Within RPBE, a single adatom of W at a step of type A (square microfacet) on Ag(111) (remark: the same calculation in r2SCAN+rVV10 missed its lab check on metal adatoms; the adatom is metastable, as it's lower once it enters or rearranges the surface) is found to have a ΔE_ads at the bottom of the step, from the free atom (negative for exothermic adsorption) of -2.638 eV.

Within r²SCAN+rVV10, a single molybdenum adatom at a close-packed step of V(110) (remark: this method missed its lab check on metal adatoms; the adatom is metastable, as it's lower once it enters or rearranges the surface) is found to have a ΔE_ads at the bottom of the step, from the free atom (negative for exothermic adsorption) of -5.341 eV.